Mg2Pt in P6222, biaxial ε∥ = -2%, (10-10) plane by r2SCAN => volume 18.2 Å³/atom
Hf2ZrVO8 in Cmmm by PBEsol => volume 11.8 Å³/atom
Co2NiSi6 in P-3m1, uniaxially strained by -2.4% along [0001] by MACE-MPA-0 (machine-learned potential) => strain energy per atom 6.494 meV/atom, uniaxial stress (+ tensile, − compressive) -6.796 GPa
TiVC2 in P4/mmm by PW91 => volume 9.6 Å³/atom
In2AlPAs2 in Cm, -0.8% uniaxial strain along [010] by LDA => volume 24.5 Å³/atom
Y2Sc4GaN7 in R3m by PBE => density 5.118 g/cm^3, avg. NN distance rNN 2.286 Å, lattice parameter along the a axis 3.267 Å, unit cell dimension c 55.33 Å, avg. NN distance at the Ga site (6 neighbors) 2.227 Å
Ga2SeS in Pmn21 by PBEsol => formation energy -0.52 eV/atom
HfZrS2Se2 in P3m1, biaxial ε∥ = +2.4%, (0001) plane by GLLB-SC => CBM effective mass 0.71 mₑ
Hf3Ge3N8 in R-3m by PBEsol => lattice parameter along the a axis 6.147 Å, unit cell dimension c 14.89 Å, density 8.846 g/cm^3, avg. NN distance rNN 1.971 Å
Cd2HgTe3 in I-4m2, biaxial ε∥ = -0.8%, (001) plane by Stillinger-Weber (force field) => volume 33.6 Å³/atom
Sc2Ge2Se2S3 in P3m1, biaxial ε∥ = +1%, (0001) plane by LDA => strain energy per atom 1.699 meV/atom, direction-averaged in-plane stress σip (positive for tension) 1.317 GPa
Ca6MgTl in R-3m by SevenNet-l3i5 (machine-learned potential) => elastic stiffness constant C11 30.26 GPa, elastic stiffness constant C12 17.34 GPa, elastic stiffness constant C13 12.03 GPa, elastic stiffness constant C33 40.92 GPa, elastic stiffness constant C44 2.19 GPa
MnRuPtGa in F-43m by PBEsol => calculated bandgap energy 0.00 eV
NbO2 in I41/amd, at 6 GPa by rSCAN (remark: doubtful: it includes the strain energy of another functional's geometry) => relative enthalpy ΔH (vs. fluorite phase) -126.8 meV/atom
TaNbN2 in Imm2, biaxial ε∥ = -1.5%, (001) plane by LDA => strain energy per atom 13.70 meV/atom, direction-averaged in-plane stress σip (positive for tension) -14.27 GPa
Zn3AlGaO6 in R3m by PBE => CBM effective mass 0.24 mₑ